cubic BaTaO$_3$ [Pm-3m, no. 221] | DFT-r2SCAN | vibrational free energy at 50 K 57 meV per atom | vibrational free energy at 100 K 55 meV per atom | vibrational free energy at 200 K 43 meV per atom | vibrational free energy at 298 K 24 meV per atom | vibrational free energy at 600 K -74 meV per atom | vibrational free energy at 1000 K -260 meV per atom